Calculated properties

DFT (PBEsol) run on Cr-Ni compound CrNi₄ [I4/m, #87] finished: volume = 10 Å³/atom
HSE12s run on tantalum nickel silicide (TaNi₆Si₄) [P-6m2, #187] finished: volume = 12 Å³/atom
HISS run on EuNiZnAl2 [I4mm] finished: volume = 19 Å³/atom
AM05 run on BaPt2Cu2 [I4/mmm] finished: volume = 19 Å³/atom